DFT results

An O atom (bonded to 3 In and 1 Ga; 2.79 Å from the defect) at an O vacancy (charge 0; the missing O was bonded to 2 Ga and 1 Zn; nearest metals Ga at 1.5 Å, Ga at 1.7 Å, Zn at 2.1 Å, Ga at 3.2 Å and In at 3.5 Å) in amorphous mixed oxide of indium, gallium and zinc in the atomic proportions 10:1:1 was studied in DFT (r2SCAN) (remark: such values missed their lab check; a learned potential made the glass; it may ionize in a larger cell), where its quadrupole coupling C_Q of ¹⁷O equals -2.38 MHz and its field-gradient asymmetry η equals 0.33.
parallel bilayer WSi2N4, stacking halfway between AbBcBbA BcCaCcB and AbBcBbA CaAbAaC (sites lettered from the bottom, anions in capitals) (under a vertical pressure of 1 GPa, sites lettered from the bottom, anions in capitals) was studied in optB86b-vdW (remark: not checked against measurements), where its energy (enthalpy) relative to AbBcBbA BcCaCcB stacking equals 15.49 meV per unit cell and its interlayer spacing between the facing atomic planes equals 2.975 Å.
Within r²SCAN+rVV10, ZrCp(NMe2)3 adsorbed on W(110), with half a layer of O in threefold hollows (2×1) (coverage 0.88 per nm², reacted: split into ZrC9H17N2 (on O) and C2H6N (on W), 1 Zr-N and 1 C-H bonds opened and 1 N-H bond formed) (remark: not checked against measurements; other products may be lower) is found to have a reactive adsorption energy from the gas (negative if exothermic) of -2.99 eV.
An O atom (bonded to 1 C at 1.45 Å and 1 Si at 1.64 Å with an angle of 124°; 3.1 Å from the defect's centre; 1.1 Å into the amorphous SiO2 from the interface) at interstitial H (charge 0; spin moment 1 μB; 0.1 Å into the 4H-SiC from the interface) in a stack of SiO2/4H-SiC(1-100) was studied in PBEsol ΔSCF on HSE06 geometries (remark: atoms' shifts narrowly missed their lab check; one small model of the interface), where its initial-state part of the O 1s shift (relative to the same atom without the defect) equals 0.07 eV and its final-state (screening) part of the O 1s shift (relative to the same atom without the defect) equals 0.03 eV.